formula  case  theory  remark  result
gas-phase reaction RuCpEt(CO)2 + H2O → RuEt(OH)(CO)2 + CpH  -  ωB97M-V//PBE0-D3(BJ)  not checked against measurements  heat of reaction at 298 K (ΔH, negative if exothermic) 194.5 kJ/mol; reaction Gibbs free energy at 298 K and 1 bar 184 kJ/mol; reaction Gibbs free energy at 500 K and 1 bar 176 kJ/mol; reaction Gibbs free energy at 700 K and 1 bar 169 kJ/mol
surface reaction Mo(CH₂CHCH₂)_ads → Mo(CH₂CCH₂)_ads + H_ads on single-crystal Mo(111)  -  harmonic transition-state theory on RPBE//rev-vdW-DF2  -  log₁₀ of the forward rate constant kf (s⁻¹) at 200 °C 3.3; log₁₀ of the forward rate constant kf (s⁻¹) at 300 °C 4.9; log₁₀ of the forward rate constant kf (s⁻¹) at 400 °C 6.1; log10 of the backward rate constant in site⁻¹ s⁻¹ at 300 °C and unit coverages 5.3
gas-phase reaction Mo(MeCp)(CO)2(NO) + SiH(NH2)3 → MoH(CO)2(NO) + Si(NH2)3(cyclo[C(CH3)CHCHCHCH])  second reactant: a molecular model of a hydride on nitride; surface modeled: silicon nitride  transition-state theory with Eckart tunneling on ωB97M-V//ωB97X-D3(BJ)  not checked against measurements; in ωB97M-V at 300 °C it's limited by the products' separation, so only an upper bound; another of the model's groups binds in the highest saddle, which may lie too low  log10(k∞/cm³ molecule⁻¹ s⁻¹) at 100 °C -50.6; log10(k∞/cm³ molecule⁻¹ s⁻¹) at 200 °C -41.5; log10(k∞/cm³ molecule⁻¹ s⁻¹) at 300 °C -35.6; log10(k∞/cm³ molecule⁻¹ s⁻¹) at 400 °C -31.4
elementary step CH₂C* + O* → CHC* + OH* on W(110)  -  r2SCAN+rVV10//rev-vdW-DF2  the same calculation in rev-vdW-DF2 missed its lab check; a lower path, on which other bonds change too, may exist  activation energy relative to the separately adsorbed reactants 1.60 eV
B2H6 adsorbed on β-Si3N4(0001) with 6.0 OH and 6.0 NH per nm²  coverage 0.67 per nm², intact  ωB97M-V//r2SCAN+rVV10  not checked against measurements; the surface is metastable, as it has a lower form  adsorbate binding energy Eb (more negative = stronger binding) -0.33 eV
wet-etch step in which aqueous HF₂⁻ breaks the Ge-Si bond of the SiGe cluster model GeH₂(SiH₃)-SiH₃  direct mechanism with no adduct intermediate, 3 additional explicit waters, etchant concentration 1 mol/L  B3LYP-D4/C-PCM  this method missed its lab check; ωB97M-V's barriers for Ge and SiGe are far above those from measured etch rates  free energy rise between the two structures that determine the ωB97M-V barrier (25 °C) 175.1 kJ/mol
one Ta atom on a free-standing trigonal-prismatic (1H) TaS₂ monolayer missing one S atom from its upper face  adsorption from the upper side, 47 sheet atoms per supercell  rev-vdW-DF2  -  electron work function at the surface on the atom's side 5.47 eV
oxidation reaction between H₂O₂(aq) and the germanium-silicon bond of Ge(OSiH₃)(SiH₃)₂-SiH₃ (cluster representation of SiGe with its native oxide on top)  3 additional explicit water molecules, 1 M etchant, stepwise oxidation  LC-ωPBE-D3(BJ)/SMD//B3LYP-D4  this method missed its lab check; ωB97M-V's barriers for Ge and SiGe are far above those from measured etch rates  overall free-energy barrier ΔG‡ (25 °C, largest climb from the reactants or any earlier minimum) 127.4 kJ/mol; log10 of the pseudo-first-order Eyring rate constant per bond in s⁻¹ at 25 °C and 1 mol/L etchant -9.5
oxygen interstitial (O_i) in amorphous In-Ga oxide with In:Ga = 3:1  at a site where it rests at charge 0 as a peroxide ion, with O bonded to In at 2.11 Å, In at 2.13 Å, and O bonded to In at 2.12 Å, Ga at 2.14 Å, Fermi level at the conduction band minimum, against ½O2  r²SCAN  a learned potential made the glass; not checked against measurements, and a related check on crystals missed; one site in one model; includes a lasting rearrangement of the glass  E_form, charge state 0 1.10 eV
GaN in the layered hexagonal phase, with the layers constrained to be flat  on a wurtzite-phase (0001) template at +2% epitaxial strain  r2SCAN+rVV10  -  cell volume normalized per cation site 22.09 Å³; lattice constant ratio (c/a) 1.500; average in-plane stress (positive = tensile, negative = compressive) -8.4 GPa
SiMe3(OMe) adsorbed on Si(100)-(2×1), with one OH and one H on each dimer, and every OH on the same side of the row  associative (non-dissociative) adsorption at 0.85 nm⁻²  RPA@PBEsol//r2SCAN+rVV10  not checked against measurements  adsorbate binding energy Eb (more negative = stronger binding) -0.57 eV
OH-terminated α-Al₂O₃(0001) with a bridging-OH coverage of 15.3 per nm²  reaction O-H* + Hf(NEtMe)4 → O-Hf(NEtMe)3* + HNEtMe (first ligand exchange), 1.37 nm² simulation cell  r2SCAN+rVV10  this method missed its lab check on barriers; includes a rearrangement after desorption  maximum uphill energy along the full pathway through desorption, from any state to any later one 0.48 eV
amorphous SiO2 with 1.4 free OH per nm²  etch step (*O)3Si(OH) + HF(g) → (*O)2SiF(OH) + *OH (HF breaking the Si-O back bond, with a neighbouring group of the surface as the proton's relay), at the Si that starts bonded to O at 1.62, O at 1.63, O at 1.65 and O at 1.66 Å, whose 1.63 Å bond breaks, 1.45 nm² cell  transition-state theory on HSE06-D3(BJ)//r2SCAN+rVV10  r2SCAN+rVV10 missed its lab check on barriers; one patch of a glass that a learned potential made; one site of one small amorphous model; other bonds change too; the surface is metastable, as it has a lower form  log10 reaction rate (s⁻¹ per free site, from gas, 1 Torr, 25 °C) -16.1; log10 reaction rate (s⁻¹ per free site, from gas, 1 Torr, 250 °C) -8.3; log10 reaction rate (s⁻¹ per free site, from gas, 1 Torr, 600 °C) -4.1; decadic logarithm of the barrier-crossing rate constant in s⁻¹ from the adsorbed state at 25 °C -11.5; decadic logarithm of the barrier-crossing rate constant in s⁻¹ from the adsorbed state at 250 °C -1.4; decadic logarithm of the barrier-crossing rate constant in s⁻¹ from the adsorbed state at 600 °C 3.8
a free-standing (100) film of 5 cation layers cut from polar orthorhombic (Pca21) Hf0.5Zr0.5O2  polar axis c, Hf and Zr in alternate planes, bare  HSE06 on r2SCAN+rVV10 geometries  not checked against measurements; the k-mesh can miss a band edge  E_vac − E_CBM(bulk) at the positive polar face 2.95 eV; E_vac − E_CBM(bulk) at the negative polar face 3.07 eV
CH₃NH₂* → CH₃* + NH₂* on Si-terminated CoSi₂(111)  -  r2SCAN+rVV10//rev-vdW-DF2  the same calculation in rev-vdW-DF2 missed its lab check  activation energy (Ea) relative to the adsorbed reactant state 1.84 eV; transition-state energy referenced to the vapour-phase reactant 0.46 eV
the transition state of the gas-phase ligand exchange Ru(EtCp)(dmpd) + AlH3 → RuH(dmpd) + AlH2(EtCp)  singlet path, step 1 of 2; dmpd: 2,4-dimethylpentadienyl  ωB97X-D3(BJ)  -  scissile Ru–C bond distance 2.17 Å; Mayer bond order of the Ru–C bond broken in the reaction 1.48; scissile Al–H bond distance 1.60 Å; Mayer bond order of the Al–H bond broken in the reaction 0.77; r(Ru–H) for the bond made in the reaction 2.35 Å; bond order (Mayer) of the Ru–H bond formed on going from reactants to products 0.17